According to the study of a defect (r2SCAN, against HSE06's band edges), tin replacing gallium (SnGa) in cubic gallium(III) arsenide has a mid-gap defect formation energy in the most favourable chemical-potential limit of 0.29 eV.

At the optB88-vdW level, orthorhombic KTl2CuO2 (Pnnm, No. 58) shows a mass per unit volume of 6.56 g/cm³ and an energy above the convex hull of competing phases of 37 meV/atom.

At the r2SCANh level, tetragonal CaMg23Zn8S32 (P-42m, No. 111) shows a mass per unit volume of 2.52 g/cm³ and an energy above the convex hull of competing phases of 49 meV/atom.

At the DFT (PBEsol) level, triclinic Rh2Pd13 (P-1, No. 2) shows a volume per atom of 14 Å^3/atom.

At the DFT (PBEsol) level, the (10-11) face of hexagonal Ti3SiN2 (P63/mmc, No. 194) shows a surface energy γ of 2.0 J m⁻².

At the r2SCAN meta-GGA level, triclinic Ni9O10 (P-1, No. 2) shows an elongation of the Wulff shape of 1.02, an ECS flatness of 1.09, a surface area fraction of the dominant form on the equilibrium crystal shape of 35 %, an area-averaged γ of the equilibrium crystal shape (ECS) of 1.091 J m⁻², a formation energy of a 5 nm nanoparticle of -1.034 eV/atom and a sphericity Ψ of the equilibrium particle shape of 0.82.

According to r2SCAN meta-GGA, the (100) surface of Sc4C3 (I-43d) has a vacuum work function of 2.5 eV.

According to r2SCAN+rVV10, Ag2TeBr6 (P21/c) has a volume per atom of 28 Å^3/atom.

At the r2SCAN meta-GGA level, orthorhombic TaRuP (Pnma, No. 62) shows a mass per unit volume of 12.42 g/cm³, an energy above the convex hull of competing phases of -55 meV/atom, an E_coh of 6.70 eV/atom and a DOS at the Fermi level of 0.20 per eV per atom.

At the HSE06 hybrid DFT level, hexagonal Na3Sr3Bi2P (P-62m, No. 189) shows a theoretical minimum direct band gap of 1.16 eV.

At the band alignment in G0W0 (on r2SCAN's bands) level, the (010) face of triclinic bismuth triazide (P-1, No. 2) shows an IP (G0W0) of 8.21 eV and an EA (G0W0, most stable surface) of 4.37 eV.

At the HSE06 hybrid DFT level, wurtsalt ZnZrN2 (P3m1, No. 156) shows a HSE06 frequency of the strongest IR mode of 278 cm-1, a band strength A of the most intense infrared absorption with the HSE06 hybrid functional of 4943 km/mol per formula unit, a total IR intensity per unit volume (HSE06) of 138.12 km/mol per Å³, a HSE06 intensity of the strongest IR band as a share of the total IR intensity of 73 % and an ω_max(Γ) in HSE06 without LO-TO splitting of 696 cm-1.

At the r2SCAN meta-GGA level, tetragonal TaW4 (I4/m, No. 87) shows a total magnetic moment per atom of 0.0 μ_B/atom.

According to HSE06 hybrid DFT, rhombohedral potassium metathioborate (R-3c, No. 167) has a theoretical minimum direct band gap of 3.76 eV.

According to r2SCAN meta-GGA, triclinic KSb2Se4 (P-1, No. 2) has a r2SCAN electronic dielectric constant of 9.66.

At the r2SCAN meta-GGA level, the (011) face of triclinic BaV8O21 (P-1, No. 2) shows an ionization potential (IP) of 7.4 eV.